Simulation summary

| Crystal | Symmetry | System | measured | Method | Remark | Calculated E<sub>g</sub> (direct) [eV] |
|---|---|---|---|---|---|---|
| CsSmGeSe<sub>4</sub> | No. 19 | on the r2SCAN+rVV10 structure | band gap 2.2 eV (orthorhombic) | G₀W₀@HSE06 | 4f levels left out | 3.43 |